KSbZn [P4/nmm] by r2SCAN+rVV10 → ΔE_f -0.5 eV per atom
BaCdGeTe4 [Ama2], (120) surface by r2SCAN meta-GGA (remark: perhaps lowered by a distortion) → surface energy 0.3 J m⁻²
AgF4Na2 [P2_1/c], (0 1 0)-oriented surface by r2SCAN meta-GGA → surface energy 0.3 J m⁻²
Cu2HgS4Si [I-42m] by r2SCAN+rVV10 → crystal elongation from the Wulff construction 1, flatness of the Wulff construction 1.21, percentage area of the main crystallographic form in the equilibrium habit 48 %, area-weighted mean surface energy from the Wulff construction 0.626 J m⁻², formation energy of a 5 nm nanoparticle -0.403 eV per atom, sphericity of the Wulff shape 0.94
CoOSSr [P6_3mc] by r2SCAN+rVV10 → K_0 74 GPa
Ca2CoSi2O7 [P-421m] by r2SCAN meta-GGA → ΔE_f -2.9 eV per atom
Co2FeMnP2 [Pmc2_1], (1 0 2)-oriented surface by BEEF-vdW, on RPBE's structures → adsorption energy ΔE_O calculated with the BEEF-vdW functional -0.47 eV
Al24N32SbSc7 [Cmm2] by r2SCANh → ΔE_f -1.5 eV per atom
HoTe2Tl [R-3m] by derived from a search for surface states (r2SCAN+rVV10) (remark: a narrow gap among heavy atoms, without spin-orbit coupling; 4f levels left out) → surface-to-bulk band gap ratio (semilocal DFT) 100 %
As4Ni4V3 [Pm] by r2SCAN meta-GGA → K_0 138 GPa
CrO4Ra [I4_1/a] by r2SCAN meta-GGA → calculated bandgap 3.0 eV
O16Ti7Zr [P1], (0 1 0)-oriented surface by r2SCAN meta-GGA → surface energy 1.1 J m⁻²
Cr3Si-type Nb3Pt, (3 2 1)-oriented surface by r2SCAN meta-GGA → surface energy 2.6 J m⁻²
Al2PSb [R3m] by r2SCAN+rVV10 → magnetization M 0.0 μ_B/atom
ScHf3O [Pm-3m], (221) surface by r2SCAN meta-GGA → WF 3.7 eV
Br2Cl4K2Te [P2_1/c] by r2SCAN+rVV10 → magnetization M 0.0 μ_B/atom